First-principles data

Task: estimate the r²SCAN result for the MnP-type WP (010) surface (Pnma, #62) (8.1 Å thick).
Answer: work function 4.6 eV

Q: What does HSE give for a (100) film of AuGeTe4 (about 10 Å thick (on the ordered crystal's own axes), with Se for the outermost Te)?
A: The work function is 5.7 eV.

Q: What does HSE give for the CuCoRu (101̄0) surface (P3̄m1, #164) (4.5 Å thick) (remark: doubtful: the run may have ended in a false, metastable or unconverged electronic or spin state)?
A: The work function is 4.4 eV.

Q: What does GGA-PBEsol give for the (10-11) surface of TiAg2 (P6/mmm) (8.9 Å film)?
A: The work function is 4.5 eV.

Task: estimate the r²SCAN result for the NiRhLaSi₂ (100) surface (I4̄m2, #119) (8.1 Å thick).
Answer: work function 4.0 eV

Task: estimate the r²SCAN result for the Al₅Cu₂Ni₃ (100) surface (Cmmm, #65) (8.1 Å thick).
Answer: work function 4.8 eV

Task: estimate the HISS result for the GaHf₄GeC₂ (112̄0) surface (P6̄m2, #187) (4.9 Å thick).
Answer: work function 3.4 eV

Task: estimate the HSE03 result for a (112̄0) slab of Zr₄CSb₂As (t ≈ 7 Å, outermost Sb atoms replaced with Sn).
Answer: work function 3.8 eV

Q: What does r²SCAN give for the Cu₃Ni₂Co₂ (101̄1) surface (R3̄m, #166) (8.5 Å thick)?
A: The work function is 4.6 eV.

Q: What does LDA give for the In₂IrO₆ (001) surface (Pnnm, #58) (13.1 Å thick)?
A: The work function is 5.1 eV.

Task: estimate the HSE12 result for the (10-10) surface of Au2Cu3InSn6 (P-3m1) (7.4 Å film).
Answer: work function 4.5 eV

Q: What does GGA-PBEsol give for the (110) surface of Pt3Sb2 (Ibam) (16.7 Å film)?
A: The work function is 4.6 eV.